| crystal | space group | system | functional | result |
|---|---|---|---|---|
| Sc2Sb | P4/nmm | - | r2SCAN | shear elastic modulus 47 GPa; Young's modulus (Y) 117 GPa |
| Cu3ZnPo4 | I-42m | - | r2SCAN+rVV10 | net magnetization 0.00 Bohr magnetons per atom |
| Hf4O5N2 | I4cm | - | r2SCAN | shear elastic modulus 125 GPa; Young's modulus (Y) 319 GPa |
| Ag3Zn5Al3 | P3m1 | - | G₀W₀@r2SCAN | hot-electron lifetime at 2 eV (G0W0) 12.9 fs; G0W0 electron inelastic mean free path at 2 eV 12.5 nm; G0W0 electron inelastic mean free path at 5 eV 2.8 nm; G0W0 hole lifetime at 2 eV 15.8 fs; hot-hole inelastic mean free path λ_h at 2 eV from one-shot GW 17.6 nm |
| Mg5Al6O14 | P-1 | - | r2SCAN | ΔH_f -3.16 eV atom⁻¹ |
| Li4Mg2GaAl | P-4m2 | - | r2SCAN | density ρ 2.04 g/cm³; formation energy with respect to competing phases 18 meV per atom; E_coh 2.21 eV atom⁻¹; density of states at the Fermi level 0.29 per eV per atom |
| Mo2TcGe | P42/mmc | - | r2SCAN | α²F-weighted log-average phonon energy from r2SCAN 20.0 meV; clean-limit London penetration depth (r2SCAN) 41 nm; r2SCAN superconducting coherence length in the clean limit 152 nm; relative spread of the superconducting gap Δ_k across the Fermi surface in r2SCAN 53 %; λ_ep⟨(ħω)²⟩ with the r²SCAN functional 284 meV² |
| Zr3Ag | Pm-3m | (331) surface | r2SCAN+rVV10 | electron work function 3.68 eV |
| Ba4CdSb3O12 | Im-3m | - | PBEsol | volume per atom 14.5 A^3/atom |
| Be3MnS4 | I-42m | - | HSE06 | calculated band gap E_g 3.47 eV |
| W15Te6Se10S14 | Cm | - | HSE06+D3 | calculated band gap E_g 0.95 eV |
| LiCu2Si | Fm-3m | wavelength: 633, thickness: 10 | PBEsol | ΔR between polarizations at 633 nm 0 points; CIELAB a* − b* 26 |